DFT results

## WCoP [Pnma]
rev-vdW-DF2 results
computed electronic band gap: 0.0 eV

## PtCo (001) surface [Pmma], 13.7 Å slab
AM05 results
mean density of states in a window of roughly ±0.2 eV centred on EF: 1.188 states/eV per atom
near-EF spin polarization: -64.98 %
maximum local spin moment: 1.919 μB

## SnCuNiCo [P2₁/m]
DFT (PBE) results
net spin moment: 0.3 Bohr magnetons per atom

## diamond cubic Si [Fd3̄m]
DFT (PBE) results
bulk elastic modulus: 89 GPa
expt.: bulk modulus = 97.9 GPa (diamond, isothermal)

## TiPbCl₆ [R3], isolated sheet, 1L
rev-vdW-DF2 results
average nearest-neighbour interatomic distance: 2.419 Å
thickness between the outermost atoms: 2.763 Å
unit-cell edge length a: 6.800 Å

## L12 Ir₃Hf, Pt_Ir, on 1 of 24 sublattice sites
DFT (PBE) results
mean density of states in a window of roughly ±0.4 eV centred on EF: 0.695 states/eV per atom

## AlGa₂P₂As (112̄0) surface [P3m1], 5.9 Å slab
PBE+D3 results
CBM depth below vacuum: 4.9 eV

## TiHfN₂ (112̄0) surface [P6̄m2], 4.5 Å slab
DFT (PBEsol) results
average nearest-neighbour interatomic distance: 2.003 Å
extent of the slab's atomic coordinates along the surface normal: 2.941 Å
min. internuclear distance: 1.918 Å

## Si₂CGe [R3m], neutral C_Ge, 28-atom host supercell
PBE+D3(BJ) results
mean density of states in a window of roughly ±0.4 eV centred on EF: 0.155 states/eV per atom

## L12-ordered Pt₃Ni
DFT (PBEsol) results
net spin moment: 0.3 Bohr magnetons per atom

## Si₃C₅, isolated sheet
PET-OMAD-S (machine-learned potential) results
remark: doubtful: the cell and its end members may not have kept one structure
mixing energy relative to isostructural C and Si sheets: 268.6 meV atom⁻¹

## SnGe2SiO8 [Cmm2]
SevenNet-l3i5 (machine-learned potential) results
bulk elastic modulus: 213 GPa